Calculated properties

Q: What does r2SCAN + T-matrix and Boltzmann transport give for Sn on Si's site in 3C-SiC (F-43m) (neutral, 1e20 defects/cm³) (remark: this method missed its lab check; may not be converged in the phonon mesh)?
A: The thermal conductivity (lattice part, 200 K) is 276 W/(m·K), the thermal conductivity (lattice part, 400 K) is 170 W/(m·K) and the thermal conductivity (lattice part, 600 K) is 123 W/(m·K).

Q: What does HSE06 (partly with r2SCAN force constants) + T-matrix and Boltzmann transport give for a substitutional Se impurity at the O site in Mg1 O1 (defect conc. 1E20/cm³, charge 0) (remark: the same calculation in r2SCAN missed its lab check)?
A: The thermal conductivity (lattice part, 200 K) is 55.1 W/(m·K), the thermal conductivity (lattice part, 400 K) is 29.4 W/(m·K) and the thermal conductivity (lattice part, 600 K) is 19.9 W/(m·K).

Task: estimate the r2SCAN + T-matrix and Boltzmann transport result for interstitial H in wurtzite AlN (P63mc) (charge -1, no free-carrier scattering, 1e20 defects/cm³, averaged over directions) (remark: this method missed its lab check on dopants that give free carriers; the defect's scattering is probably a little low).
Answer: thermal conductivity (lattice part, 200 K) 476 W/(m·K), thermal conductivity (lattice part, 400 K) 185 W/(m·K) and thermal conductivity (lattice part, 600 K) 116 W/(m·K)

Task: estimate the HSE06 (partly with r2SCAN force constants) + T-matrix and Boltzmann transport result for a substitutional Sb impurity at the B site in c-BN (defect conc. 1E20/cm³, charge 0) (remark: the same calculation in r2SCAN missed its lab check; from a small supercell, whose images affect the defect strongly).
Answer: thermal conductivity (lattice part, 200 K) 314 W/(m·K), thermal conductivity (lattice part, 400 K) 213 W/(m·K) and thermal conductivity (lattice part, 600 K) 198 W/(m·K)